Simulation summary

amorphous HfO₂ surface bearing 6.7 OH groups per nm², reaction Hf(NEtMe)4 → HfC12H32N4(H)* (in which the surface's O-H bond parts, with what it took from the surface in brackets; Hf(NEtMe)4 = tetrakis(ethylmethylamido)hafnium) at a full inhibitor layer of butanethiol (bound by BuSH + OH* → C4H9S* + H2O; 3.3 per nm²), less one molecule per cell,, supercell area of 1.19 nm² by ωB97M-V//r2SCAN+rVV10 (remark: not checked against measurements; one patch of a glass that a learned potential made) → reaction energy before product desorption, relative to the separated reactants -2.01 eV